crystal	space group	method	remark	formation enthalpy [eV/atom]	measured
YSc4N5	C2/m	r2SCAN meta-GGA	-	-2.11	-
HfSi2N4	No. 9	SCAN	doubtful: it includes the strain energy of another functional's geometry	-1.35	-
GaBAsSb	No. 160	PET-MAD-S 1.6 (machine-learned potential)	doubtful: it relaxed to a cell whose proportions differ from the given one's by over 8%	0.23	-
Ga4Te2SeS	No. 156	PBE+D3(BJ)	-	-0.42	-
CoTl3	No. 136	MS2	doubtful: it includes the strain energy of another functional's geometry	0.22	-
Cd6Hg2S3Se5	No. 160	r2SCAN+SOC	doubtful: it includes the strain energy of another functional's geometry	-0.52	-
Zr6TiTe2	P-62m	RPBE	-	-0.39	-
InSe	No. 194	PET-OMat-S (machine-learned potential)	-	-0.40	InSe (rhombohedral, R3m): formation enthalpy = -118 kJ/mol (298 K)
Ga3AlAs3Sb	No. 156	MACE-MPA-0 (machine-learned potential)	-	-0.29	-
Cu12Sn3Sb	No. 25	DFT (PBEsol)	-	0.01	-
Pb2SnCd2S5	No. 160	DFT (PBEsol)	-	-0.53	-
PtAs	P63/mmc	DFT (PBE)	doubtful: it includes the strain energy of another functional's geometry	-0.22	-
HfNiGe2	No. 26	DFT (PBE)	-	-0.30	-
Y2ScInN4	No. 160	r2SCAN meta-GGA	-	-1.52	-
CdZnO2	R3m	DFT (PBEsol)	-	-1.20	-
SnSiGe2	No. 160	DFT-LDA	-	0.08	-
moissanite-6H (SiC)	-	DFT (PBE)	doubtful: it includes the strain energy of another functional's geometry	-0.27	formation enthalpy = -65.2 kJ/mol, or -0.338 eV/atom (6H, 298 K)
FeNiO2	P4/mmm	DFT (PBE)	-	-0.70	-
ZrMoSi4	P2	DFT (PBEsol)	doubtful: it includes the strain energy of another functional's geometry	-0.58	-
PbGeF2I2	No. 166	DFT-LDA	-	-1.58	-
HfRuN2	P-3m1	r2SCAN meta-GGA	doubtful	-0.47	-
HfZr3S8	No. 15	DFT (PBE)	-	-1.53	-
RuSi	No. 216	r2SCAN meta-GGA	-	0.26	RuSi (phase not stated): formation enthalpy = -84.5 kJ/mol, or -0.438 eV/atom (298 K)
AuBiS2	No. 156	PET-OMAD-S (machine-learned potential)	-	0.01	-